Computed values

- Ti4VFe3 (P4/mmm): DFT (r2SCAN) formation energy per atom -0.16 eV per atom
- Ti2Cu3Ga3 (Pmmm): DFT (r2SCAN) formation energy per atom -0.28 eV per atom
- ScHfZrIn (P4/nmm): DFT (r2SCAN) formation energy per atom -0.24 eV per atom
- ZrTiZnN (Cmcm): DFT (r2SCAN) formation energy per atom -1.21 eV per atom
- hexagonal La3Pt2In3 (P-62m, no. 189): DFT (r2SCAN) formation energy per atom -0.96 eV per atom
- RbHgRu2O8 (C2/m): DFT (r2SCAN) formation energy per atom -0.92 eV per atom
- monoclinic Ba3AuZn3 (C2/m, no. 12): DFT (r2SCAN) formation energy per atom -0.33 eV per atom
- monoclinic CaLaPdSi2 (C2/m, no. 12): DFT (r2SCAN) formation energy per atom -0.85 eV per atom
- orthorhombic BaIn4Ga (Cmcm, no. 63): DFT (r2SCAN) formation energy per atom -0.33 eV per atom
- tetragonal La2YSi2 (P4/mbm, no. 127): DFT (r2SCAN) formation energy per atom -0.72 eV per atom
- orthorhombic ScNi (Pnma, no. 62): DFT (r2SCAN) formation energy per atom -0.45 eV per atom; vs experiment: ScNi (phase not stated): formation enthalpy = -89.3 kJ/mol (298 K, high temperature calorimetry)
- monoclinic RhCu3Zn6 (P21/m, no. 11): DFT (r2SCAN) formation energy per atom -0.18 eV per atom
- monoclinic BaCo2Sn2O7 (C2/m, no. 12): r2SCAN+U formation energy per atom -1.92 eV per atom
- orthorhombic Zr2AuC (Cmcm, no. 63): DFT (r2SCAN) formation energy per atom -0.83 eV per atom
- tetragonal Hf2VRh (P4/mmm, no. 123): DFT (r2SCAN) formation energy per atom -0.52 eV per atom
- orthorhombic RbMgGaF6 (Imma, no. 74): DFT (r2SCAN) formation energy per atom -3.30 eV per atom
- La12In3Bi (P4/mmm): DFT (r2SCAN) formation energy per atom -0.44 eV per atom
- orthorhombic Sr4Zr3O10 (Pbca, no. 61): DFT (r2SCAN) formation energy per atom -3.52 eV per atom
- orthorhombic Mg8Pt2Ag (Imm2, no. 44): DFT (r2SCAN) formation energy per atom -0.44 eV per atom
- triclinic C27H41NO8S (P1, no. 1): r2SCAN+rVV10 formation energy per atom -0.28 eV per atom
- orthorhombic WNi3 (Pmmn, no. 59): DFT (r2SCAN) formation energy per atom -0.07 eV per atom
- tetragonal KNa2Mg2H7 (I4/mmm, no. 139): r2SCAN+rVV10 formation energy per atom -0.32 eV per atom
- RhPd2Ag (R-3m): DFT (r2SCAN) formation energy per atom 0.04 eV per atom
- trigonal SrInPuO6 (P-31c, no. 163): DFT (r2SCAN) formation energy per atom -2.40 eV per atom
- rhombohedral Cs8H5F3 (R-3m, no. 166): r2SCAN+rVV10 formation energy per atom -1.27 eV per atom
- orthorhombic Sc2NbGa3 (Cmmm, no. 65): DFT (r2SCAN) formation energy per atom -0.49 eV per atom
- tetragonal SrIr4In8 (I4/mmm, no. 139): DFT (r2SCAN) formation energy per atom -0.27 eV per atom
- AcWN3 (R3c): DFT (r2SCAN) formation energy per atom -1.20 eV per atom
- Hf4Rh2In5 (P2/m): DFT (r2SCAN) formation energy per atom -0.52 eV per atom
- orthorhombic Nb12IrSn3 (Pmmm, no. 47): DFT (r2SCAN) formation energy per atom -0.28 eV per atom
- tetragonal Rb2KReO4 (I-4, no. 82): DFT (r2SCAN) formation energy per atom -1.82 eV per atom
- tetragonal Ni5Ga2Ge (I4/mmm, no. 139): DFT (r2SCAN) formation energy per atom -0.26 eV per atom